Computed values

Cu (111), bare, dichlorobis(cyclopentadienyl)hafnium adsorbed on a full inhibitor layer of aniline (bound by aniline → C6H6N* + ½ H2; 5.4 per nm²), less one molecule per cell,, supercell area of 1.48 nm² / transition-state theory on rev-vdW-DF2//r2SCAN+rVV10 (remark: not checked against measurements; with estimated vibrations) / activation energy for molecular desorption from the Arrhenius equation at 250 °C: 0.48 eV / base-10 logarithm of the rate constant for desorption of the intact molecule in s⁻¹ at 150 °C: 11.9 / base-10 logarithm of the rate constant for desorption of the intact molecule in s⁻¹ at 250 °C: 13.0
Mo (110), bare, MoO2Cl2 adsorbed on a full inhibitor layer of ethanethiol (bound by EtSH → C2H5S* + ½ H2; 5.9 per nm²), supercell area of 1.54 nm² / transition-state theory on optB88-vdW//r2SCAN+rVV10 (remark: not checked against measurements; it binds more strongly between the inhibitors; the adsorbed precursor is ionized, so this holds only at about one per cell; with estimated vibrations) / activation energy for molecular desorption from the Arrhenius equation at 400 °C: 1.10 eV / base-10 logarithm of the rate constant for desorption of the intact molecule in s⁻¹ at 250 °C: 5.8 / base-10 logarithm of the rate constant for desorption of the intact molecule in s⁻¹ at 400 °C: 8.2 / base-10 logarithm of the rate constant for desorption of the intact molecule in s⁻¹ at 550 °C: 9.7
amorphous Si2N2O slab bearing NH2 (1.7 nm⁻²), OH (3.4 nm⁻²) and NH (3.4 nm⁻²), Ge2H6 adsorbed, supercell area of 1.18 nm² / transition-state theory on optB88-vdW//r2SCAN+rVV10 (remark: not checked against measurements; one patch of a glass that a learned potential made; the slab has a lower form) / activation energy for molecular desorption from the Arrhenius equation at 250 °C: 0.46 eV / base-10 logarithm of the rate constant for desorption of the intact molecule in s⁻¹ at 150 °C: 10.4 / base-10 logarithm of the rate constant for desorption of the intact molecule in s⁻¹ at 250 °C: 11.5 / base-10 logarithm of the rate constant for desorption of the intact molecule in s⁻¹ at 350 °C: 12.2 / base-10 logarithm of the rate constant for desorption of the intact molecule in s⁻¹ at 450 °C: 12.7
OH-terminated amorphous SiO2 (4.1 OH nm⁻²), MoOCl4 adsorbed on a full inhibitor layer of butylphosphonic acid (bound by BuPO3H2 + OH* → PC4H10O3* + H2O; 3.4 per nm²), supercell area of 1.45 nm² / transition-state theory on HSE06-D3(BJ)//r2SCAN+rVV10 (remark: not checked against measurements; one patch of a glass that a learned potential made; the slab has a lower form; with estimated vibrations) / activation energy for molecular desorption from the Arrhenius equation at 400 °C: 0.70 eV / base-10 logarithm of the rate constant for desorption of the intact molecule in s⁻¹ at 250 °C: 9.8 / base-10 logarithm of the rate constant for desorption of the intact molecule in s⁻¹ at 400 °C: 11.3 / base-10 logarithm of the rate constant for desorption of the intact molecule in s⁻¹ at 550 °C: 12.3
bare W(110), Mo(C6H6)2 adsorbed on a full inhibitor layer of (dimethylamino)trimethylsilane (bound by SiMe3(NMe2) → SiC5H14N* + ½ H2; 2.0 per nm²), 1.48 nm² cell / transition-state theory on optB88-vdW//r2SCAN+rVV10 (remark: not checked against measurements; a structure isn't fully relaxed; it binds more strongly between the inhibitors; rates may be too high at low temperature; the adsorbed precursor has a lower state, perhaps behind a barrier; with estimated vibrations) / activation energy for molecular desorption from the Arrhenius equation at 250 °C: 0.56 eV / base-10 logarithm of the rate constant for desorption of the intact molecule in s⁻¹ at 150 °C: 9.8 / base-10 logarithm of the rate constant for desorption of the intact molecule in s⁻¹ at 250 °C: 11.1 / base-10 logarithm of the rate constant for desorption of the intact molecule in s⁻¹ at 350 °C: 11.9
hydroxylated m-ZrO2(-111) surface (4.5 bridging OH/nm²), H2O adsorbed on a full inhibitor layer of butanethiol (bound by BuSH + OH* → C4H9S* + H2O; 3.0 per nm²), supercell area of 1.33 nm² / transition-state theory on ωB97M-V//r2SCAN+rVV10 (remark: r2SCAN+rVV10 missed its lab check on layers' densities and losses) / activation energy for molecular desorption from the Arrhenius equation at 250 °C: 0.82 eV / base-10 logarithm of the rate constant for desorption of the intact molecule in s⁻¹ at 150 °C: 6.5 / base-10 logarithm of the rate constant for desorption of the intact molecule in s⁻¹ at 250 °C: 8.4 / base-10 logarithm of the rate constant for desorption of the intact molecule in s⁻¹ at 350 °C: 9.6 / base-10 logarithm of the rate constant for desorption of the intact molecule in s⁻¹ at 450 °C: 10.5
amorphous MoO3, OH coverage 4.1 nm⁻² (native MoOx model), aniline adsorbed, supercell area of 1.46 nm² / transition-state theory on optB88-vdW//r2SCAN+rVV10 (remark: not checked against measurements; an electron probably moves on adsorption; one patch of a glass that a learned potential made; the adsorbed molecule is an ion) / activation energy for molecular desorption from the Arrhenius equation at 250 °C: 1.02 eV / base-10 logarithm of the rate constant for desorption of the intact molecule in s⁻¹ at 150 °C: 4.4 / base-10 logarithm of the rate constant for desorption of the intact molecule in s⁻¹ at 250 °C: 6.7 / base-10 logarithm of the rate constant for desorption of the intact molecule in s⁻¹ at 350 °C: 8.3 / base-10 logarithm of the rate constant for desorption of the intact molecule in s⁻¹ at 450 °C: 9.4
OH-terminated amorphous Al2O3 (7.2 OH nm⁻²), (cyclopentadienyl)trimethoxohafnium adsorbed, supercell area of 1.11 nm² / transition-state theory on rev-vdW-DF2//r2SCAN+rVV10 (remark: not checked against measurements; one patch of a glass that a learned potential made; the slab has a lower form) / activation energy for molecular desorption from the Arrhenius equation at 250 °C: 1.51 eV / base-10 logarithm of the rate constant for desorption of the intact molecule in s⁻¹ at 150 °C: 4.7 / base-10 logarithm of the rate constant for desorption of the intact molecule in s⁻¹ at 250 °C: 8.2 / base-10 logarithm of the rate constant for desorption of the intact molecule in s⁻¹ at 350 °C: 10.5 / base-10 logarithm of the rate constant for desorption of the intact molecule in s⁻¹ at 450 °C: 12.2
bare TiN(100) surface, MoF6 adsorbed on a full inhibitor layer of butanal (bound by butanal → C4H7O* + ½ H2; 5.6 per nm²), supercell area of 1.78 nm² / transition-state theory on r2SCAN+rVV10 (remark: not checked against measurements; it binds more strongly between the inhibitors; the adsorbed precursor is ionized, so this holds only at about one per cell; with estimated vibrations) / activation energy for molecular desorption from the Arrhenius equation at 400 °C: 1.18 eV / base-10 logarithm of the Arrhenius A factor for non-dissociative desorption in s⁻¹ at 400 °C: 15.3 / base-10 logarithm of the rate constant for desorption of the intact molecule in s⁻¹ at 250 °C: 3.9 / base-10 logarithm of the rate constant for desorption of the intact molecule in s⁻¹ at 400 °C: 6.5 / base-10 logarithm of the rate constant for desorption of the intact molecule in s⁻¹ at 550 °C: 8.1
(2×2)-O/Ru(0001) with 1/4 ML of O at hcp sites, RuO4 adsorbed, supercell area of 1.01 nm² / transition-state theory on optB88-vdW//r2SCAN+rVV10 (remark: not checked against measurements; a lower, reacted state exists) / activation energy for molecular desorption from the Arrhenius equation at 250 °C: 3.09 eV / base-10 logarithm of the rate constant for desorption of the intact molecule in s⁻¹ at 150 °C: -19.8 / base-10 logarithm of the rate constant for desorption of the intact molecule in s⁻¹ at 250 °C: -12.7 / base-10 logarithm of the rate constant for desorption of the intact molecule in s⁻¹ at 350 °C: -8.0 / base-10 logarithm of the rate constant for desorption of the intact molecule in s⁻¹ at 450 °C: -4.6
amorphous Si3N4 with 4.3 NH2 and 4.3 NH per 100 Å² of surface, SiCl4 adsorbed, supercell area of 1.16 nm² / transition-state theory on rev-vdW-DF2//r2SCAN+rVV10 (remark: not checked against measurements; includes a surface proton's move; one patch of a glass that a learned potential made; the slab has a lower form) / activation energy for molecular desorption from the Arrhenius equation at 250 °C: 0.88 eV / base-10 logarithm of the rate constant for desorption of the intact molecule in s⁻¹ at 150 °C: 6.4 / base-10 logarithm of the rate constant for desorption of the intact molecule in s⁻¹ at 250 °C: 8.4 / base-10 logarithm of the rate constant for desorption of the intact molecule in s⁻¹ at 350 °C: 9.8 / base-10 logarithm of the rate constant for desorption of the intact molecule in s⁻¹ at 450 °C: 10.7
AlN(0001) with 75% of the surface Al atoms bearing NH2 and 25% bearing NH3, HfCl4 adsorbed, supercell area of 1.00 nm² / transition-state theory on rev-vdW-DF2//r2SCAN+rVV10 (remark: not checked against measurements; the polar slab has an unscreened field) / activation energy for molecular desorption from the Arrhenius equation at 250 °C: 1.20 eV / base-10 logarithm of the rate constant for desorption of the intact molecule in s⁻¹ at 150 °C: 4.5 / base-10 logarithm of the rate constant for desorption of the intact molecule in s⁻¹ at 250 °C: 7.3 / base-10 logarithm of the rate constant for desorption of the intact molecule in s⁻¹ at 350 °C: 9.1 / base-10 logarithm of the rate constant for desorption of the intact molecule in s⁻¹ at 450 °C: 10.4
Pt (111), bare, MoCl5 adsorbed on a full inhibitor layer of trimethoxy(propyl)silane (bound by Si(nPr)(OMe)3 → SiC6H15O3* + ½ H2; 1.8 per nm²), less one molecule per cell,, supercell area of 1.67 nm² / transition-state theory on r2SCAN+rVV10 (remark: not checked against measurements; with estimated vibrations) / activation energy for molecular desorption from the Arrhenius equation at 400 °C: 3.61 eV / base-10 logarithm of the Arrhenius A factor for non-dissociative desorption in s⁻¹ at 400 °C: 18.2 / base-10 logarithm of the rate constant for desorption of the intact molecule in s⁻¹ at 250 °C: -16.7 / base-10 logarithm of the rate constant for desorption of the intact molecule in s⁻¹ at 400 °C: -8.9 / base-10 logarithm of the rate constant for desorption of the intact molecule in s⁻¹ at 550 °C: -4.0
a-WO3 with 4.1 OH/nm² (W native oxide model), bis(ethylcyclopentadienyl)ruthenium adsorbed on a full inhibitor layer of trimethoxy(propyl)silane (bound by Si(nPr)(OMe)3 + H* → SiC5H13O2* + CH4O; 2.0 per nm²), supercell area of 1.46 nm² / transition-state theory on r2SCAN+rVV10 (remark: not checked against measurements; one patch of a glass that a learned potential made; with estimated vibrations) / activation energy for molecular desorption from the Arrhenius equation at 250 °C: 0.67 eV / base-10 logarithm of the Arrhenius A factor for non-dissociative desorption in s⁻¹ at 250 °C: 18.2 / base-10 logarithm of the rate constant for desorption of the intact molecule in s⁻¹ at 150 °C: 10.2 / base-10 logarithm of the rate constant for desorption of the intact molecule in s⁻¹ at 250 °C: 11.8 / base-10 logarithm of the rate constant for desorption of the intact molecule in s⁻¹ at 350 °C: 12.8
amorphous HfO2 with 6.7 OH per nm², tricarbonyl(1,3-cyclohexadiene)ruthenium adsorbed, 1.19 nm² cell / transition-state theory on r2SCAN+rVV10 (remark: not checked against measurements; one patch of a glass that a learned potential made) / activation energy for molecular desorption from the Arrhenius equation at 250 °C: 0.94 eV / base-10 logarithm of the Arrhenius A factor for non-dissociative desorption in s⁻¹ at 250 °C: 17.9 / base-10 logarithm of the rate constant for desorption of the intact molecule in s⁻¹ at 150 °C: 6.7 / base-10 logarithm of the rate constant for desorption of the intact molecule in s⁻¹ at 250 °C: 8.9 / base-10 logarithm of the rate constant for desorption of the intact molecule in s⁻¹ at 350 °C: 10.3 / base-10 logarithm of the rate constant for desorption of the intact molecule in s⁻¹ at 450 °C: 11.3
GaN(0001) with 75% of the surface Ga atoms bearing OH and 25% bearing H2O, (dimethylamino)trimethylsilane adsorbed, supercell area of 1.05 nm² / transition-state theory on r2SCAN+rVV10 (remark: not checked against measurements; the polar slab has an unscreened field; the slab has a lower form) / activation energy for molecular desorption from the Arrhenius equation at 250 °C: 0.57 eV / base-10 logarithm of the Arrhenius A factor for non-dissociative desorption in s⁻¹ at 250 °C: 17.9 / base-10 logarithm of the rate constant for desorption of the intact molecule in s⁻¹ at 150 °C: 11.1 / base-10 logarithm of the rate constant for desorption of the intact molecule in s⁻¹ at 250 °C: 12.4
Cu2O(100) with 5.6 bridging OH per nm² (a model of copper's native oxide), carrying the product of O-H* + RuO4 → O-RuO3(OH)*, H2 adsorbed, supercell area of 1.43 nm² / transition-state theory on r2SCAN+rVV10 (remark: not checked against measurements; the precursor's own reaction is doubtful) / activation energy for molecular desorption from the Arrhenius equation at 250 °C: 0.01 eV / base-10 logarithm of the Arrhenius A factor for non-dissociative desorption in s⁻¹ at 250 °C: 13.0 / base-10 logarithm of the rate constant for desorption of the intact molecule in s⁻¹ at 150 °C: 12.9 / base-10 logarithm of the rate constant for desorption of the intact molecule in s⁻¹ at 250 °C: 12.9 / base-10 logarithm of the rate constant for desorption of the intact molecule in s⁻¹ at 350 °C: 12.9 / base-10 logarithm of the rate constant for desorption of the intact molecule in s⁻¹ at 450 °C: 12.9
amorphous TiO2 with 4.1 OH per nm², HfCl4 adsorbed on a full inhibitor layer of bis(dimethylamino)dimethylsilane (bound by SiMe2(NMe2)2 + H* → SiC4H12N* + C2H7N; 2.0 per nm²), less one molecule per cell,, 1.46 nm² cell / transition-state theory on HSE06-D3(BJ)//r2SCAN+rVV10 (remark: not checked against measurements; one patch of a glass that a learned potential made; with estimated vibrations) / activation energy for molecular desorption from the Arrhenius equation at 250 °C: 2.05 eV / base-10 logarithm of the rate constant for desorption of the intact molecule in s⁻¹ at 150 °C: -6.6 / base-10 logarithm of the rate constant for desorption of the intact molecule in s⁻¹ at 250 °C: -1.9 / base-10 logarithm of the rate constant for desorption of the intact molecule in s⁻¹ at 350 °C: 1.2